{"compound": "a free-standing (111) film of 6 cation layers cut from monoclinic (P21/c) ZrO2", "system": "bare, doped with 2 N for O and 1 O vacancy per 49 Å² cell, dopants in the middle layers", "method": "r2SCAN on r2SCAN+rVV10 geometries", "remark": "not checked against measurements", "dissolution energy of N from NH₃ with formation of H₂O [eV per N]": 3.183, "doping-induced change in vacuum-level offset (absolute value) [eV]": 0.01}
{"compound": "a free-standing (110) film of 6 cation layers cut from rutile (P42/mnm) TiO2", "system": "2×1 cell, bare, doped with 1 N for O and 1 F for O per 38 Å² cell, dopants in the middle layers", "method": "PBEsol on r2SCAN+rVV10 geometries", "remark": "not checked against measurements", "solution energy of N taking up HF and NH₃ and giving off H₂O [eV per N]": 1.458, "doping-induced change in vacuum-level offset (absolute value) [eV]": 0.12}
{"compound": "a free-standing (-111) film of 6 cation layers cut from monoclinic (P21/c) Hf0.5Zr0.5O2", "system": "Hf and Zr in alternate planes, with 2 H2O taken up on each face, doped with 2 N for O and 1 O vacancy per 44 Å² cell, dopants in the outermost cation layer at the face with the higher vacuum level before doping", "method": "one-shot HSE06 on r2SCAN+rVV10 orbitals and geometries", "remark": "not checked against measurements", "dissolution energy of N from NH₃ with formation of H₂O [eV per N]": 1.085}